Computed values

When TiAl3 (space group Fmmm, #69) is calculated with EAM (force field) (remark: doubtful: it relaxed to a cell whose proportions differ from the given one's by over 8%), the cell volume per atom is 17.1 Å3/atom.
We ran PBEsol on La2FeCoO6 (11-20) (space group R-3, #148) (t_film = 8.2 Å) and found that its maximum site-projected spin moment is 2.944 μB.
When the neutral Va_Fr defect in FrCdCl3 (space group Pm-3m, #221) (40-atom supercell) is calculated with r²SCAN, the maximum site-projected spin moment is 0.038 μB.
We ran HSE06 on the neutral Va_Mo defect in ordered W0.75Mo0.25 (space group C2/m, #12) (molybdenum-rich, 32 atoms/cell) (remark: doubtful: it includes the strain energy of another functional's geometry) and found that its formation energy E_f is 4.01 eV.
We ran HSE06 on Zn substituting for Ag (site 1 of 2) in Ag2CuAsS4 (space group I-4) (1 in 10) and found that its calculated largest eigenvalue gap in the neighborhood of the Fermi level is 1.041 eV and its calculated occupied-unoccupied gap is 0.000 eV.
When the neutral Va_Ni defect (site 2 of 3) in CoNi3CuAl5 (space group P4mm, #99) (40-atom supercell, elemental reference states) is calculated with PBEsol, the formation energy E_f is 1.24 eV.
We ran PET-OMat-S (machine-learned potential) on the Pt_Li defect in rhombohedral LiNbO3 (space group R3c, #161) (substitution level 1/14) and found that its energy of substitution is 6.15 eV.
When a neutral Ta-on-Hf antisite in a sheet of Hf2TaSe6 (36-atom cell) is calculated with optB86b-vdW, the density of states within about 0.4 eV of the Fermi energy is 0.353 states/eV per atom.
We ran PBEsol on InGaAlP3 (110) (space group Cmc2_1, #36) (t_film = 3.9 Å) and found that its specific surface energy is 0.65 J m-2.
When TaCo2NiSi5 (11-20) (space group P3m1, #156) (t_film = 7.6 Å) is calculated with TASK, the work function is 4.53 eV.
When BaRh2B2 (101) (space group I4/mmm, #139) (t_film = 11.0 Å) is calculated with r²SCAN, the nearest-neighbor distance averaged over all atoms is 2.304 Å, the distance between the top and bottom atomic planes of the slab is 9.495 Å and the shortest interatomic distance is 2.024 Å.
We ran r²SCAN on the Se_P defect (next to 1 Al and 3 Ga) in Ga6AlP2As5 (space group Cm, #8) (substitution level 1/6) and found that its lattice parameter a is 17.32 Å, its cell length b is 3.993 Å, its c-axis lattice parameter is 9.749 Å, its average bond length at the dopant site (4 nearest neighbors) is 2.555 Å and its ΔV/V (per-atom volumes) is 1.452 %.
When Ag2GeSSe2 (100) (space group Cmc2_1, #36) (t_film = 6.1 Å) is calculated with vdW-DF3-opt2 (remark: doubtful: it includes the strain energy of another functional's geometry), the specific surface energy is 0.26 J m-2.
When La2YGa6 (space group R-3m, #166) is calculated with HSE06, the density of states within about 0.4 eV of the Fermi energy is 0.384 states/eV per atom, the Voigt–Reuss–Hill shear modulus is 58.49 GPa, the VRH-averaged elastic modulus E is 138.8 GPa, the frequency of the highest optical mode at Γ in the computed cell is 259.0 cm-1, the Poisson's ratio νH in the Hill approximation is 0.187 and the longitudinal sound speed in the polycrystalline material is 4.912 km/s.
We ran HSE06 on AgZnGaS3 (010) (space group Cm, #8) (t_film = 5.7 Å) and found that its nearest-neighbor distance averaged over all atoms is 2.288 Å, its distance between the top and bottom atomic planes of the slab is 4.476 Å and its shortest interatomic distance is 2.184 Å.
When the neutral Va_K defect (site 1 of 2) in K3ZrTa2O9 (space group P-3m1, #164) (45-atom supercell) is calculated with r²SCAN, the average outward relaxation of the first-neighbor shell around the defect is 0.039 Å and the largest host-atom relaxation distance is 0.048 Å.